crystal; symmetry; system; method; remark; density-of-states mass of the electrons in HSE06 [mₑ]
ZnHfN₂; P3m1, no. 156; -; HSE06 with spin-orbit coupling where it matters, at 300 K; -; 3.47
Mg₃MoO₆; R3, no. 146; -; HSE06 with spin-orbit coupling where it matters, at 300 K; -; 6.23
ZrOSe; P2₁3, no. 198; -; HSE06 with spin-orbit coupling where it matters, at 300 K; -; 2.67
Sr₂(O₂)F₂; C2/m, no. 12; -; HSE06 with spin-orbit coupling where it matters, at 300 K; -; 1.99
RaTi₂O₅; Pnma, no. 62; -; HSE06 with spin-orbit coupling where it matters, at 300 K; -; 2.92
CaTi2SnO6; Amm2; -; HSE06 with spin-orbit coupling where it matters, at 300 K; -; 2.54
SnGeO4; Cmmm; -; HSE06 with spin-orbit coupling where it matters, at 300 K; -; 0.24
CaGaO(BO₃); Ccc2, no. 37; -; HSE06 with spin-orbit coupling where it matters, at 300 K; -; 0.51
MgSb₂O₆ (magnesium antimonate); P4₂/mnm, no. 136; -; HSE06 with spin-orbit coupling where it matters, at 300 K; -; 0.32
HfSnO₄; Cmmm, no. 65; -; HSE06 with spin-orbit coupling where it matters, at 300 K; -; 0.36
Sr₅Sn₂As₆; Pbam, no. 55; carriers: electrons; HSE06 with spin-orbit coupling where it matters, at 300 K; -; 0.16
ordered Mn₃Sn₀.₁₂₅Si₀.₈₇₅O₄F₂; Cm, no. 8; carriers: electrons; HSE06 with spin-orbit coupling where it matters, at 300 K; without spin-orbit coupling; 0.47
PrPaO₄; I4₁/amd, no. 141; -; HSE06 with spin-orbit coupling where it matters, at 300 K; without spin-orbit coupling; 5.34
corundum-type diindium trioxide; R-3c, no. 167; -; HSE06 with spin-orbit coupling where it matters, at 300 K; -; 0.21
Ba₃P₆O₆N₈; P-3, no. 147; -; HSE06 with spin-orbit coupling where it matters, at 300 K; -; 2.26
Sn2Ge2O7; C2; -; HSE06 with spin-orbit coupling where it matters, at 300 K; -; 1.22
thoreaulite (SnTa₂O₆); -; -; HSE06 with spin-orbit coupling where it matters, at 300 K; -; 7.76
Sc₂In₄O₉; P-3c1, no. 165; -; HSE06 with spin-orbit coupling where it matters, at 300 K; -; 0.32
Sr₂Mg(BO₃)₂; C2/m, no. 12; -; HSE06 with spin-orbit coupling where it matters, at 300 K; -; 0.58
Zn₂TaN₃; Cmc2₁, no. 36; -; HSE06 with spin-orbit coupling where it matters, at 300 K; -; 0.87
Ca2In2O5; Pnma; -; HSE06 with spin-orbit coupling where it matters, at 300 K; -; 0.37
Ba2InAlO5; P63/mmc; -; HSE06 with spin-orbit coupling where it matters, at 300 K; -; 0.46
ScGaN2; Pmc21; -; HSE06 with spin-orbit coupling where it matters, at 300 K; -; 0.33
YSc₃O₆; Ia-3, no. 206; carriers: electrons; HSE06 with spin-orbit coupling where it matters, at 300 K; -; 1.04
Ba4MgSi2N6; Fddd; -; HSE06 with spin-orbit coupling where it matters, at 300 K; -; 1.54
Mg₂Ge₃O₈; R-3m, no. 166; -; HSE06 with spin-orbit coupling where it matters, at 300 K; -; 0.33
LuInO3; P63cm; -; HSE06 with spin-orbit coupling where it matters, at 300 K; -; 0.36
Sr₂Zn₃O₅; Immm, no. 71; -; HSE06 with spin-orbit coupling where it matters, at 300 K; -; 0.34